{"formula": "tetragonal rutile tin(IV) oxide", "case": "Ga replacing Sn adjacent to N replacing O", "xc": "HSE", "binding energy of the complex for Fermi level at the conduction band minimum (isolated defects minus complex) [eV]": -0.26, "binding energy of the complex for neutral pair from neutral constituents (isolated defects minus complex) [eV]": 0.58}
{"formula": "Zr3O3N2", "sg": "Cmcm, No. 63", "case": "N monovacancy", "xc": "r2SCAN with HSE06 band edges", "free-to-bound emission linewidth at 300 K (hole capture in charge state +1) [eV]": 0.55}
{"formula": "CaNiP2O7", "sg": "P-1", "case": "(001) surface, ending in half a plane of O over half a plane of O and Ca, from the bulk band edges", "xc": "HSE", "electron affinity χ [eV]": 3.8}
{"formula": "Cd4Te2SeS", "sg": "I-42m", "case": "self-trapped hole", "xc": "r2SCAN+rVV10", "remark": "no self-trapped carrier was found", "energy gain upon self-trapping [eV]": 0.00}
{"formula": "half-Heusler HfCoSb", "sg": "F-43m, No. 216", "case": "Te replacing Sb", "xc": "r2SCAN with HSE06 band edges", "remark": "further charges may be stable", "ε(+/0) − Ev [eV]": 1.44, "Ec − ε(+/0) [eV]": 0.03}
{"formula": "Mg2Cd2Te3Se", "sg": "C2", "case": "Co on Mg's site, in the growth that favours it most", "xc": "r2SCAN+rVV10 with HSE06 band edges", "formation energy for EF in the middle of the band gap [eV]": 0.56}
{"formula": "Cu2CdGeTe3S", "sg": "Cm, No. 8", "case": "Te monovacancy, 2a site at x = 0.63, y = 0, z = 0.19, growth conditions giving the lowest defect formation energy", "xc": "r2SCAN+rVV10 with HSE06 band edges", "remark": "further charges may be stable", "formation energy for EF in the middle of the band gap [eV]": 1.70}
{"formula": "Sr6ScAl(BO3)6", "sg": "R-3, No. 148", "case": "Li replacing Sr", "xc": "r2SCAN with HSE06 band edges", "remark": "further charges may be stable", "ε(0/-) − Ev [eV]": 1.61, "Ec − ε(0/-) [eV]": 5.28}